scission of surface-bound Al(CH2CHCH2)(C2H5)2 into surface-bound Al(C2H5)2 and CH2CHCH2 on the Al/Rh termination of RhAl(110) by r²SCAN+rVV10//rev-vdW-DF2 (remark: this method puts whole depositions too far uphill) -> reaction energy (each species adsorbed separately) -0.35 eV
In-Ga-Zn oxide (amorphous, 4:2:3 metal atomic ratio), In atom (bonded to 5 O; 3.66 Å from the defect) at interstitial H (charge +1; as a hydroxyl; nearest metals Ga at 2.4 Å, In at 2.7 Å, Ga at 2.8 Å, In at 2.8 Å and In at 2.8 Å) by LAK on r²SCAN geometries (remark: such values missed their lab check, which had only other elements; a learned potential made the glass) -> quadrupole coupling C_Q of ¹¹⁵In 102 MHz
gas-phase reaction BiH2(NHMe) → BiH2 + NHMe by a collision-limit estimate on PBE0-D3(BJ) (remark: not checked against measurements) -> log10 of an upper bound on the high-pressure rate constant in s⁻¹ (200 °C) -1.6, log10 of an upper bound on the high-pressure rate constant in s⁻¹ (300 °C) 1.8, log10 of an upper bound on the high-pressure rate constant in s⁻¹ (400 °C) 4.2
aqueous conversion of [Sr(H2PO4)(H2O)7]⁺ (square antiprismatic, singlet, ligand bound by 1 phosphoryl O, protonated at phosphoryl O ×2) to [Sr(H2PO4)(H2O)6]⁺ (capped trigonal prismatic, singlet, ligand bound by 1 phosphoryl O, protonated at phosphoryl O ×2), balanced by liquid water; ligand, in any protonation state: phosphate by PBE0-D3(BJ)/SMD//B3LYP-D4 with no outer waters (remark: not checked against measurements) -> standard Gibbs energy change at 25 °C 1.5 kJ/mol
bixbyite In2O3 (Ia-3), La on In's site, C2-symmetric In site, neutral by HSE06 (partly with r²SCAN force constants) + T-matrix (remark: not checked against measurements) -> resonant phonon-scattering frequency 2.2 THz
Mo atom inserted into amorphous Ni50Zr50, largest interstitial voids as initial sites, relaxed, arithmetic mean over sites by PBEsol on r²SCAN geometries (remark: the same calculation in r2SCAN missed its lab check; a learned potential made the glass; single hops understate the barrier to diffusion) -> barrier of the easiest single hop 0.93 eV
gaseous In(NHMe), name: (methylamido)indium by ωB97M-V//ωB97X-D3(BJ) (remark: not checked against measurements; more diffuse functions might bind the anion more) -> adiabatic electron affinity 0.06 eV, anion vertical detachment energy 0.06 eV
SiBCN glass (H atomic fraction 8%, model stoichiometry Si28B24N54C8H10), reaction Si-C + H2O → Si-OH + H-C of one molecule with one Si-C bond, cleavage of one 1.82 Å bond selected for a low-lying TS, attacked Si coordinated to 3 N and 1 C, departing C to 1 B and 2 Si at 106° and 133° relative to the cleaved bond by r²SCAN on r²SCAN+rVV10 geometries (remark: the same calculation in r2SCAN+rVV10 missed its lab check on reaction energies; the glass is a bond-switching model; other bonds change too; this glass's gap and easiest reactions may be those of defects; the attacked bond doesn't fully break; counted from a lower form of the glass) -> reaction energy (from the free gas and the empty glass, negative if favourable) -0.68 eV
In-Ga-Zn oxide (amorphous, 3:1:1 metal atomic ratio), O vacancy (charge +1; the missing O was bonded to 4 In; nearest metals In at 2.2 Å, In at 2.2 Å, In at 2.3 Å, In at 2.3 Å and Ga at 3.8 Å) by HSE (remark: not checked against measurements; a learned potential made the glass; it may ionize in a larger cell) -> energy relative to the mean of the two neighbouring charge states (positive if this form is never stable) 0.50 eV
Rh ad-cluster of 5 atoms on Ag(111), lowest in energy among the flat-lying isomers by r²SCAN+rVV10 -> shortest Rh-Rh distance within the cluster 2.39 Å, shortest distance to a surface Ag atom 2.63 Å, net Bader charge on the cluster -0.30 e, net Hirshfeld spin moment on the cluster 4.6 μB, adhesion energy against the free cluster frozen in this shape (positive if bound) 8.65 eV
bare Rh(111), N atom (in C6H18HfN3; bonded to 2 C and Hf) of the adsorbed product of the step Hf(NMe2)4 → Hf(NMe2)3* + NMe2*, coverage 1.01 per nm² by r²SCAN on r²SCAN+rVV10 geometries (remark: the product may have lower forms) -> Bader charge of N (ground state) -1.31 e
InGaZnO4 (amorphous, quench rate = 270 K/ps), O atom (bonded to 1 In, 1 Ga and 2 Zn at 1.92 to 2.26 Å), defect-free, melt-quenched sample 3 by r²SCAN with semicore states (remark: such values missed their lab check; a learned potential made the glass) -> quadrupole coupling C_Q of ¹⁷O -1.01 MHz
MoSi2 (I4/mmm), dissolved Li, rich limits set by the pure elements or spontaneous vacancies, ignoring other compounds by optB86b-vdW on r²SCAN geometries (remark: not checked against measurements; may not be converged with the cell's size; this route is in doubt) -> equilibrium activation energy of diffusion as an interstitial, from its most stable site (Mo-rich) 4.91 eV, equilibrium activation energy of diffusion as an interstitial, from its most stable site (Si-rich) 4.22 eV
amorphous Al2O3 with 7.2 OH per nm², Mo(CO)6 adsorbed on a full inhibitor layer of butylamine (bound by BuNH2 + OH* → C4H10N* + H2O; 3.6 per nm²), less one molecule per cell,, 1.11 nm² cell by r²SCAN+rVV10 (remark: not checked against measurements; one patch of a glass that a learned potential made; the slab has a lower form) -> molecular adsorption energy (negative if bound) -0.67 eV
gaseous Si(SiH3)2, name: bis(silyl)silicon by CCSD(T)//ωB97X-D3(BJ) (remark: not checked against measurements) -> vertical electron affinity 1.77 eV, adiabatic electron affinity 2.04 eV, anion vertical detachment energy 2.22 eV
reaction 2 RuAl(s) + Ru(tmm)(CO)3(g) → Al2O3(s) + 3 Ru(s) + 11/2 C(s) + 3/2 CH4(g), tmm: trimethylenemethane by RPBE//rev-vdW-DF2 (remark: this method missed its lab check, putting depositions too far uphill) -> electronic reaction energy -7.97 eV, reaction free energy with each gas at 1 bar (200 °C) -7.41 eV, reaction free energy with each gas at 1 bar (300 °C) -7.29 eV, reaction free energy with each gas at 1 bar (400 °C) -7.16 eV
(NH2 + H)/AlN(10-10) at full coverage (one NH2 atop each surface Al, one H atop each surface N), band of the N-H stretch of weakly hydrogen-bonded NH bonded to three Al (one mode per cell) at the reacting site after the step N-H* + HfCl4 → N-HfCl3* + HCl, 0.9 nm² surface cell by HSE06-D3(BJ) (remark: not checked against measurements; the product may have lower forms) -> infrared intensity (per cell, field normal to the surface) 36 km/mol
orthorhombic TiSi2 (titanium disilicide) (#70), Si-rich by 0.2 at.%, a < b < c by PBEsol + dilute-defect thermodynamics (remark: the same calculation in r2SCAN missed its lab check on diffusion in compounds; a lower path may exist) -> effective activation energy at 300 °C of diffusion by the divacancy, formation plus migration (along c) 5.25 eV
TiN(001)/a-SiO2/TiN(001) (+1.7 O/nm²), Si atom (bonded to 4 O at 1.60 to 1.63 Å; 4.6 Å into the amorphous SiO2 from the electrode's outer plane) in a stack by LAK ΔSCF on r²SCAN geometries (remark: atoms' shifts narrowly missed their lab check; one small model of the interface; the shift's zero is unsure by a few tenths of an eV; the frozen core made Si's shifts 12% too large in test molecules) -> core-level Si 2p binding-energy shift (relative to the mean line 3 to 5.5 Å from the metal in the amorphous SiO2) 0.17 eV
Gd-doped tetragonal (P42/nmc) HfO2 with Gd on 6.25% of cation sites and compensating vacancies on 1.56% of O sites, stress-free, Hf30Gd2O63 SQS supercell, one configuration by GGA-PBEsol (remark: the same calculation in r2SCAN+rVV10 missed its lab check; the cell is held, and may deform if free; functionals disagree widely) -> mean static permittivity (at fixed strain) 61.6, lowest principal static permittivity (at fixed strain) 22.1, middle principal static permittivity (at fixed strain) 72.0, highest principal static permittivity (at fixed strain) 90.7
the reaction Mo(NH)(PF3)2* → Mo(PF3)2* + NH* on Mo/N-terminated β-Mo2N(001) by rev-vdW-DF2 (remark: this method puts whole depositions too far uphill) -> reaction energy (each species adsorbed separately) -0.08 eV
aqueous conversion of [In(CN)(H2O)6]²⁺ (pentagonal bipyramidal, singlet, ligand bound by 1 C) to [In(CN)(H2O)5]²⁺ (octahedral, singlet, ligand bound by 1 C), balanced by liquid water; ligand, in any protonation state: cyanide by PBE0-D3(BJ)/SMD//B3LYP-D4 with no outer waters (remark: not checked against measurements) -> standard Gibbs energy change at 25 °C -22.1 kJ/mol
gas-phase ion-pair formation e⁻ + AlMe(vinyl) → AlMe⁺ + C2H3⁻ + e⁻ by r²SCAN-D4//ωB97X-D3(BJ) (remark: not checked against measurements) -> thermochemical threshold energy at 0 K 9.44 eV
polar orthorhombic (Pca21) HfO2 with Ba on 6.25% of the cation sites and compensating vacancies on 3.12% of the O sites, stress-free, one quasi-random Hf30Ba2O62 cell by r²SCAN+rVV10 -> effective coordination number of Ba 6.7, mean bond length of Ba 2.599 Å, effective coordination number of Hf 6.5, mean bond length of Hf 2.125 Å, effective coordination number of O 3.2, mean bond length of O 2.126 Å